Calculations on an O atom (bonded to 1 In, 1 Ga and 1 Zn; 2.80 Å from the defect) at interstitial H (charge -1; as H on metal; nearest metals Zn at 1.6 Å, Zn at 1.7 Å, Ga at 2.5 Å, Ga at 2.8 Å and In at 3.5 Å) in amorphous InGaZnO4 with HSE06 on r2SCAN geometries (remark: such values missed their lab check; a learned potential made the glass; usually not the lowest form at this charge; includes a lasting rearrangement of the glass) yield an electric quadrupole coupling constant C_Q of the O-17 nucleus of 4.92 MHz.